First-principles data

HSE06-D3(BJ)//r2SCAN+rVV10 run on a-SiO₂ with an OH site density of 4.1 sites/nm², reaction Ru(acac)2(CO)2 → Ru(acac)2(CO)* + CO (Ru(acac)2(CO)2 = bis(acetylacetonato)dicarbonylruthenium) at a full inhibitor layer of (dimethylamino)trimethylsilane (bound by SiMe3(NMe2) + H* → SiC3H9* + C2H7N; 2.8 per nm²), 1.45 nm² surface unit cell (remark: not checked against measurements; a higher saddle may lie on the way; from a constrained structure, not a true saddle; one patch of a glass that a learned potential made; the slab has a lower form) finished: transition-state energy relative to the separated reactants = 2.22 eV, activation barrier relative to the adsorbed state = 3.11 eV, ΔE‡ shift of the TS level by the inhibitor (inhibited − uninhibited, best site on each) = 1.68 eV
r2SCAN+rVV10 run on a-Si₃N₄ with an areal density of 4.3 per nm² for NH₂ and 4.3 per nm² for NH, reaction N-H* + Hf(NMe2)4 → N-Hf(NMe2)3* + HNMe2 (Hf(NMe2)4 = tetrakis(dimethylamido)hafnium) at a full inhibitor layer of acetic acid (bound by AcOH + NH2* → C2H3O2* + NH3; 4.3 per nm²), 1.16 nm² surface unit cell (remark: not checked against measurements; its edge-sharing tetrahedra may be unusually reactive; one patch of a glass that a learned potential made; the slab has a lower form) finished: transition-state energy relative to the separated reactants = 0.44 eV, activation barrier relative to the adsorbed state = 1.31 eV, ΔE‡ shift of the TS level by the inhibitor (inhibited − uninhibited, best site on each) = 1.35 eV, reaction energy from the separated reactants to the adsorbed products = -0.04 eV, E(separated products) − E(separated reactants) = -0.22 eV
optB88-vdW//r2SCAN+rVV10 run on clean W(110), reaction Hf(NMe2)4 → C8H23HfN4* + H* (by C-H scission; Hf(NMe2)4 = tetrakis(dimethylamido)hafnium) at a full inhibitor layer of 1-hexyne (bound by BuCCH → C6H9* + ½ H2; 5.4 per nm²), 1.48 nm² surface unit cell (remark: not checked against measurements; from a constrained structure, not a true saddle) finished: transition-state energy relative to the separated reactants = 4.26 eV, activation barrier relative to the adsorbed state = 5.10 eV, ΔE‡ shift of the TS level by the inhibitor (inhibited − uninhibited, best site on each) = 7.18 eV
optB88-vdW//r2SCAN+rVV10 run on clean Ru(0001), reaction Ru(EtCp)2 → C14H17Ru* + H* (by C-H scission; Ru(EtCp)2 = bis(ethylcyclopentadienyl)ruthenium) at a full inhibitor layer of butanal (bound by butanal → C4H7O* + ½ H2; 3.8 per nm²), less one molecule per cell,, 1.57 nm² surface unit cell (remark: not checked against measurements; the inhibitors move aside, over an unknown barrier) finished: transition-state energy relative to the separated reactants = -0.39 eV, activation barrier relative to the adsorbed state = 0.80 eV, ΔE‡ shift of the TS level by the inhibitor (inhibited − uninhibited, best site on each) = 1.28 eV, reaction energy from the separated reactants to the adsorbed products = -1.08 eV
r2SCAN+rVV10 run on bare Cu(111), reaction HfCp(NMe2)3 → C11H22HfN3* + H* (by C-H scission; HfCp(NMe2)3 = (cyclopentadienyl)tris(dimethylamido)hafnium) at a full inhibitor layer of 1,2,4-triazole (bound by triazole → C2H2N3* + ½ H2; 5.4 per nm²), 1.48 nm² cell (remark: not checked against measurements; an unconfirmed saddle; the inhibitors move aside, over an unknown barrier) finished: transition-state energy relative to the separated reactants = -0.01 eV, activation barrier relative to the adsorbed state = 1.31 eV, ΔE‡ shift of the TS level by the inhibitor (inhibited − uninhibited, best site on each) = 0.64 eV
r2SCAN+rVV10 run on a-Al₂O₃ with an OH site density of 7.2 sites/nm², reaction [C2H5O]* + Mo(CO)6 → [C2H5O]Mo(CO)5* + CO at a full inhibitor layer of ethanol (bound by EtOH + OH* → C2H5O* + H2O; 5.4 per nm²), 1.11 nm² surface unit cell (remark: not checked against measurements; one patch of a glass that a learned potential made; the slab has a lower form) finished: transition-state energy relative to the separated reactants = 1.12 eV, activation barrier relative to the adsorbed state = 1.71 eV, reaction energy from the separated reactants to the adsorbed products = 1.07 eV, E(separated products) − E(separated reactants) = 1.08 eV
optB88-vdW//r2SCAN+rVV10 run on a-HfO₂ with an OH site density of 6.7 sites/nm², reaction O-H* + Hf(NEtMe)4 → O-Hf(NEtMe)3* + HNEtMe (Hf(NEtMe)4 = tetrakis(ethylmethylamido)hafnium) at a full inhibitor layer of acetylacetone (enol) (bound by Hacac + OH* → C5H7O2* + H2O; 3.3 per nm²), less one molecule per cell,, 1.19 nm² surface unit cell (remark: not checked against measurements; one patch of a glass that a learned potential made) finished: transition-state energy relative to the separated reactants = 0.36 eV, ΔE‡ shift of the TS level by the inhibitor (inhibited − uninhibited, best site on each) = 2.54 eV, reaction energy from the separated reactants to the adsorbed products = 0.39 eV, E(separated products) − E(separated reactants) = 0.82 eV
r2SCAN+rVV10 run on TiN(100) (clean surface), reaction MoCl5 → MoCl4* + Cl* at a full inhibitor layer of trimethoxy(phenyl)silane (bound by SiPh(OMe)3 → SiC8H11O2* + CH3O*; 1.1 per nm²), less one molecule per cell,, 1.78 nm² surface unit cell (remark: not checked against measurements) finished: transition-state energy relative to the separated reactants = -6.28 eV, activation barrier relative to the adsorbed state = 0.87 eV, ΔE‡ shift of the TS level by the inhibitor (inhibited − uninhibited, best site on each) = -0.65 eV, reaction energy from the separated reactants to the adsorbed products = -7.28 eV
r2SCAN+rVV10 run on clean Mo(110), reaction GaMe3 → GaMe2* + Me* (GaMe3 = trimethylgallium) at a full inhibitor layer of (dimethylamino)trimethylsilane (bound by SiMe3(NMe2) → SiC5H14N* + ½ H2; 2.0 per nm²), 1.54 nm² surface unit cell (remark: not checked against measurements; the inhibitors move aside, over an unknown barrier; the top may be a constrained point on the way into the layer) finished: transition-state energy relative to the separated reactants = -0.45 eV
ωB97M-V//r2SCAN+rVV10 run on amorphous Ta2O5 with 4.7 OH per nm², reaction O-[C5H13O2Si]* + HfCl4 → O-HfCl3* + [C5H13O2Si]Cl at a full inhibitor layer of trimethoxy(propyl)silane (bound by Si(nPr)(OMe)3 + H* → SiC5H13O2* + CH4O; 1.6 per nm²), less one molecule per cell,, 1.27 nm² cell (remark: not checked against measurements; one patch of a glass that a learned potential made; the slab has a lower form) finished: transition-state energy relative to the separated reactants = 0.38 eV, activation barrier relative to the adsorbed state = 2.32 eV, reaction energy from the separated reactants to the adsorbed products = -1.16 eV, E(separated products) − E(separated reactants) = 0.05 eV